{"formula": "211 MAX phase Ta₂AlC", "case": "under 15 GPa pressure", "xc": "PBEsol", "computed Eg [eV]": 0.00, "expt.": "Ta2AlC (211 MAX phase, P63/mmc) at ambient pressure: band gap 0 eV (a metal, no gap)"}
{"formula": "RuCoNiSi₆", "sg": "Imm2, No. 44", "case": "under 3 GPa pressure", "xc": "PBEsol", "computed Eg [eV]": 0.00}
{"formula": "CaVCrB₆", "sg": "Imm2, No. 44", "case": "biaxially strained by +1.6% in the (001) plane", "xc": "HSE06", "computed Eg [eV]": 0.00}
{"formula": "MnIr₄Ge₆", "sg": "I-42m, No. 121", "case": "lattice fixed to that of MnCo₄Ge₆", "xc": "HSE06", "computed Eg [eV]": 0.00}
{"formula": "La₂Co₄MgZn", "sg": "Amm2, No. 38", "xc": "HSE06", "computed Eg [eV]": 0.00}
{"formula": "Sc₃SiS₂", "sg": "Immm, No. 71", "case": "biaxially strained by -1% in the (001) plane", "xc": "PBEsol", "computed Eg [eV]": 0.00}
{"formula": "PrCuAl₃", "sg": "I4mm, No. 107", "xc": "HSE06", "computed Eg [eV]": 0.00}
{"formula": "V11Co", "sg": "Immm", "case": "+2.4% uniaxial strain along [001]", "xc": "TM", "computed Eg [eV]": 0.00}